Simulation summary

Crystal	Space group	Method	Result
monoclinic FeMoO4	P2/c, No. 13	r2SCAN+U	average Fe Bader charge 1.58 e; average Mo Bader charge 2.88 e; average O Bader charge -1.11 e
Cu2O	I41/amd	r2SCAN	average Cu Bader charge 0.57 e; average O Bader charge -1.15 e
triclinic TlC3H2S	P-1, No. 2	r2SCAN	average Tl Bader charge 0.62 e; average C Bader charge -0.09 e; average H Bader charge 0.05 e; average S Bader charge -0.45 e
trigonal Bi2Ge2Te5	-	r2SCAN+rVV10	average Bi Bader charge 0.71 e; average Ge Bader charge 0.36 e; average Te Bader charge -0.43 e